First-principles data

GeS2 (P42/nmc, #137), carriers: holes; hybrid DFT (HSE06) (remark: or more); HSE06-calculated hole mass mh along the highest-mass direction: 50 m₀
Ca6SnS8 (Fm-3m); hybrid DFT (HSE06); formation energy per atom: -1.9 eV/atom
Zn2HfTiN4 (Pmn21); r2SCAN, on the structure from HSE06; r2SCAN electronic dielectric constant ε∞: 6.58
Sc2ReAl (Fm-3m, #225); Meep, on r2SCAN; polarization extinction ratio (PER) of the wire grid at 365 nm: 40.1 dB; 365 nm transmittance as a wire-grid polarizer: 63 %